DFT results

CH3O on CO/Ir(111) at a precoverage of 7.8 CO/nm² (1.03 nm² of surface per periodic cell) was studied in rev-vdW-DF2 (remark: this method missed its lab check on clean surfaces; the layer rearranges into a higher form than its reference, and a lower one may exist), where its formation energy referenced to gas-phase CH4, H2O and H2 equals 1.35 eV and its adsorption energy relative to that on the clean surface (positive = destabilized) equals 0.22 eV.
The band of the skeletal bend at B bonded to two F and two Rh (mixed with the symmetric B-F stretch of F bonded to B; the higher in wavenumber of 2 such; one mode per cell) at the reacting site before the step F* + BF2* → BF3 (earlier: BF3 dissociates at its bond to F) on bare Rh(111) (1.0 nm² cell) was studied in rev-vdW-DF2 (remark: not checked against measurements), where its IR intensity per cell from the dynamic dipole normal to the surface equals 14 km/mol.
the aqueous cleavage of the Si-Si bond of Si(OH)3-SiH2CH3 (a cluster model of carbon-doped silicon) by F⁻ (extra explicit waters: 3, etchant: 1 M, mechanism: associative, path: alternative to the lowest found) was studied in ωB97M-V/C-PCM//B3LYP-D4 (remark: this method missed its lab check), where its largest free energy barrier at 25 °C measured from the reactants or any preceding minimum equals 66.9 kJ/mol.
the reaction Ni(Me-amd)* + H* → Ni* + HMe-amd* on Al-terminated Ni2Al3(10-11) (HMe-amd: N,N'-dimethylacetamidine, Me-amd: N,N'-dimethylacetamidinate) was studied in rev-vdW-DF2 (remark: this method missed its lab check), where its E_act vs. separately adsorbed reactants equals 1.59 eV.
Within ωB97X-D3(BJ), gaseous YH(NMe2)2⁻ (doublet, anion of: bis(dimethylamido)hydridoyttrium) is found to have a ZPE correction of 4.490 eV.
the decomposition of SiH3CH3* to SiH2CH3* + H* over silicon-terminated tetragonal WSi2(112) with preadsorbed oxygen (12.9 atoms/nm²) (1.24 nm² of surface per periodic cell) was studied in optB88-vdW//rev-vdW-DF2 (remark: the same calculation in rev-vdW-DF2 missed its lab check on clean surfaces' barriers; the surface itself rearranges; may include a further rebuilding of the surface), where its E_TS − E_IS, with the adsorbed reactant as initial state equals 1.18 eV, its reverse barrier height, E_b,rev, from products at infinite separation on the surface equals 1.28 eV and its transition-state energy referenced to the vapour-phase reactant equals 0.50 eV.
the Ti(CH3)Cl3 + SiH(CH3)3 → TiH(CH3)Cl2 + SiCl(CH3)3 TS (ligand exchange, gas phase) (singlet PES) was studied in ωB97X-D3(BJ), where its interatomic distance R(Si-Cl) of the incipient bond equals 2.42 Å and its Mayer bond order of the incipient Si···Cl bond equals 0.53.
Sr on Al's site in InAl3As4 (space group P-43m) (an ordered alloy) was studied in HSE06 (remark: not checked against measurements), where its ZPL position for electron capture by a center of charge 0 equals 1.69 eV, its reorganization energy for electron capture by the q = 0 defect equals 0.21 eV, its avg. phonon energy (e⁻ capture at q = 0) equals 26 meV, its classical electron capture barrier for charge state 0 equals 2.63 eV, its peak photon energy emitted if electron capture by the 0 charge state is radiative equals 1.48 eV and its spectral width of the emission at T = 300 K (e⁻ capture, initial q = 0) equals 0.25 eV.
K_{Ga} in gallium nitride (charge 0, spin 1, about Cs symmetry, nucleus: Ga with 4 N at 1.93 to 1.94 Å, 1.94 Å from the atom with the most spin, mean of 2 alike) was studied in r²SCAN on HSE06 geometries (remark: the isotropic part lacks core polarization; in a test radical the isotropic part was over 25% off the all-electron value), where its ⁶⁹Ga isotropic hyperfine coupling equals -45.7 MHz and its dipolar hyperfine coupling T(⁶⁹Ga) (A∥ = A_iso + 2T) equals -0.82 MHz.
Within DD-PBE0 on HSE06 geometries, the (Ga_{Ge} + S_{Ge}) complex in germanium (at the measured lattice, charge 0, spin 1/2, about C3v symmetry, nucleus: Ge with 4 Ge at 2.45 to 2.46 Å, 3.94 Å from the atom with the most spin, mean of 6 alike) (remark: the cell is far too small for this state; sensitive to the k-mesh; rough, as it's sensitive to the k-mesh; the isotropic part lacks core polarization) is found to have an isotropic ⁷³Ge hyperfine constant of -18.8 MHz and a b(⁷³Ge) (hyperfine tensor with A∥ = a + 2b) of -0.42 MHz.
One triplet O2 molecule in amorphous GeSe2 (at one cell's bottleneck, centred 2.12 Å from the nearest atom of the undisturbed glass, closest contact O to Se 2.76 Å) was studied in r²SCAN on r²SCAN+rVV10 geometries (remark: not checked against measurements; a learned potential made the glass; the search can miss sites where the gas takes an electron or reacts; the top is approximate, as no saddle converged), where its activation energy of permeability (peak of the lowest-barrier path across the glass, gas-phase reference) equals 0.85 eV and its migration barrier from the lowest-energy site to the highest saddle point on the most favorable path through the glass equals 0.86 eV.
The etch step (*O)SiF3 + HF(g) + HF(g) → *OH + HF(g) + SiF4(g) (HF breaking the last Si-O back bond, with a second HF as the proton's relay; once the site has reacted with 2 HF) on hydroxylated α-cristobalite SiO2(101) surface with a single-silanol density of 4.9 OH/nm² (simulation cell with a 1.63 nm² cross-section parallel to the surface) was studied in HSE06-D3(BJ)//r²SCAN+rVV10 (remark: r2SCAN+rVV10 missed its lab check on barriers; a higher saddle may lie on the way; the saddle covers only a later part of the step), where its energy barrier from the adsorbed state equals 1.47 eV and its transition-state energy relative to the separated reactants equals 0.25 eV.